Simulation summary

Compound  System  Theory  Remark  Molecular adsorption energy (negative if bound) [eV]
clean ruthenium (0001) surface  tricarbonyl(1,3-cyclohexadiene)ruthenium adsorbed on a full inhibitor layer of acetic acid (bound by AcOH → C2H3O2* + ½ H2; 7.6 per nm²), simulation cell cross-section 1.57 nm²  optB88-vdW//r2SCAN+rVV10  not checked against measurements  -0.59
amorphous TiO₂ surface with an OH density of 4.1 nm⁻²  HfCl4 adsorbed on a full inhibitor layer of butylphosphonic acid (bound by BuPO3H2 + OH* → PC4H10O3* + H2O; 3.4 per nm²), less one molecule per cell,, simulation cell cross-section 1.46 nm²  ωB97M-V//r2SCAN+rVV10  not checked against measurements; a better pose may have been missed; one patch of a glass that a learned potential made; the reference layer relaxed to a lower form  -1.46
pristine C54-TiSi₂(001)  H2 adsorbed, simulation cell cross-section 1.57 nm²  optB88-vdW//r2SCAN+rVV10  not checked against measurements; the slab has a lower form  -0.37
amorphous Si3N4 with 4.3 NH2 and 4.3 NH per nm²  MoCl5 adsorbed on a full inhibitor layer of acetic acid (bound by AcOH + NH2* → C2H3O2* + NH3; 4.3 per nm²), 1.16 nm² cell  optB88-vdW//r2SCAN+rVV10  not checked against measurements; one patch of a glass that a learned potential made; the slab has a lower form  -0.89
Si(100)-(2×1), with one H on each dimer atom  aniline adsorbed, 1.18 nm² cell  ωB97M-V//r2SCAN+rVV10  not checked against measurements  -0.46
amorphous Si2N2O with 1.7 NH2, 3.4 OH and 3.4 NH per nm²  tricarbonyl(trimethylenemethane)ruthenium adsorbed on a full inhibitor layer of (dimethylamino)trimethylsilane (bound by SiMe3(NMe2) + H* → SiC3H9* + C2H7N; 2.5 per nm²), less one molecule per cell,, 1.18 nm² cell  rev-vdW-DF2//r2SCAN+rVV10  not checked against measurements; one patch of a glass that a learned potential made; the slab has a lower form  -0.49
Cu₂O(100) with 5.6 bridging OH/nm² (model of native copper oxide)  tricarbonyl(trimethylenemethane)ruthenium adsorbed on a full inhibitor layer of aniline (bound by aniline + OH* → C6H6N* + H2O; 4.2 per nm²), simulation cell cross-section 1.43 nm²  HSE06-D3(BJ)//r2SCAN+rVV10  not checked against measurements  -0.54
wurtzite CoO(0001) with 5.7 bridging OH per nm² (a model of cobalt's native oxide)  MoCl5 adsorbed on a full inhibitor layer of butanethiol (bound by BuSH + OH* → C4H9S* + H2O; 5.7 per nm²), 1.40 nm² cell  r2SCAN+rVV10  not checked against measurements  -0.74
bare Co(0001)  bis(cyclopentadienyl)cobalt adsorbed on a full inhibitor layer of aniline (bound by aniline → C6H6N* + ½ H2; 2.0 per nm²), 1.47 nm² cell  rev-vdW-DF2//r2SCAN+rVV10  not checked against measurements; its electronic state is in doubt; the inhibitors move aside, over an unknown barrier  -0.93
clean molybdenum (110) surface  MoCl5 adsorbed on a full inhibitor layer of pyridine (bound by pyridine → C5H4N* + ½ H2; 4.6 per nm²), simulation cell cross-section 1.54 nm²  optB88-vdW//r2SCAN+rVV10  not checked against measurements; the adsorbed precursor is ionized, so this holds only at about one per cell  -2.28
clean TiN(100)  phenol adsorbed, simulation cell cross-section 1.16 nm²  optB88-vdW//r2SCAN+rVV10  not checked against measurements  -1.07
amorphous SiO2 with 4.1 OH per nm²  tricarbonyl(trimethylenemethane)ruthenium adsorbed on a full inhibitor layer of pivalic acid (bound by tBuCOOH + OH* → C5H9O2* + H2O; 2.8 per nm²), less one molecule per cell,, 1.45 nm² cell  HSE06-D3(BJ)//r2SCAN+rVV10  not checked against measurements; one patch of a glass that a learned potential made; the slab has a lower form  -0.75
amorphous Ta₂O₅ surface with an OH density of 4.7 nm⁻²  dicarbonyl(cyclopentadienyl)(ethyl)ruthenium adsorbed, simulation cell cross-section 1.27 nm²  rev-vdW-DF2//r2SCAN+rVV10  not checked against measurements; one patch of a glass that a learned potential made; the slab has a lower form  -0.99
amorphous Al₂O₃ surface with an OH density of 7.2 nm⁻²  MoO2Cl2 adsorbed on a full inhibitor layer of bis(dimethylamino)dimethylsilane (bound by SiMe2(NMe2)2 + H* → SiC4H12N* + C2H7N; 1.8 per nm²), simulation cell cross-section 1.11 nm²  r2SCAN+rVV10  not checked against measurements; includes a rearrangement of the surface; one patch of a glass that a learned potential made; the slab has a lower form  -1.50
amorphous HfO₂ surface with an OH density of 6.7 nm⁻²  tetrakis(tert-butoxo)hafnium adsorbed on a full inhibitor layer of trimethoxy(propyl)silane (bound by Si(nPr)(OMe)3 + H* → SiC5H13O2* + CH4O; 2.5 per nm²), simulation cell cross-section 1.19 nm²  HSE06-D3(BJ)//r2SCAN+rVV10  not checked against measurements; crowded by its periodic images; one patch of a glass that a learned potential made  -0.95
clean platinum (111) surface  tetrakis(dimethylamido)hafnium adsorbed on a full inhibitor layer of bis(dimethylamino)dimethylsilane (bound by SiMe2(NMe2)2 → SiC6H17N2* + ½ H2; 1.2 per nm²), simulation cell cross-section 1.67 nm²  r2SCAN+rVV10  not checked against measurements  -1.64
clean tungsten (110) surface  Mo(CO)6 adsorbed on a full inhibitor layer of pyrrole (bound by pyrrole → C4H4N* + ½ H2; 4.7 per nm²), less one molecule per cell,, simulation cell cross-section 1.48 nm²  optB88-vdW//r2SCAN+rVV10  not checked against measurements  -1.00
bare tetragonal W2N(001), of the β-Mo2N type  MoO2Cl2 adsorbed, simulation cell cross-section 1.46 nm²  optB88-vdW//r2SCAN+rVV10  not checked against measurements; its electronic state is in doubt; the slab has a lower form  -6.03
bare Cu(111)  MoOF4 adsorbed, 0.88 nm² cell  RPBE//r2SCAN+rVV10  not checked against measurements  0.48
H/Si₀.₅Ge₀.₅(100)-(2×1) (two H per dimer, one on each atom)  GeH4 adsorbed, simulation cell cross-section 1.22 nm²  rev-vdW-DF2//r2SCAN+rVV10  not checked against measurements; one random arrangement of the alloy  -0.20
hydroxylated m-ZrO₂(1̄11) slab carrying 4.5 bridging OH per nm²  bis(dimethylamino)dimethylsilane adsorbed, simulation cell cross-section 1.33 nm²  rev-vdW-DF2//r2SCAN+rVV10  not checked against measurements; includes a rearrangement of the surface  -1.29
amorphous MoO₃ with an OH density of 4.1 nm⁻², as a model of native Mo oxide  MoCl5 adsorbed on a full inhibitor layer of ethanol (bound by EtOH + OH* → C2H5O* + H2O; 3.4 per nm²), simulation cell cross-section 1.46 nm²  r2SCAN+rVV10  not checked against measurements; one patch of a glass that a learned potential made  -1.62
AlN(0001) with 0.75 ML NH₂ + 0.25 ML NH₃ on the surface Al atoms  bis(acetylacetonato)dioxomolybdenum adsorbed, simulation cell cross-section 1.00 nm²  HSE06-D3(BJ)//r2SCAN+rVV10  not checked against measurements; crowded by its periodic images; the polar slab has an unscreened field  -1.09